compound & symmetry & method & formation energy from the elements [eV/atom] \\
\hline
ZrHf2B6 & P6/mmm & r²SCAN-L & -1.00 \\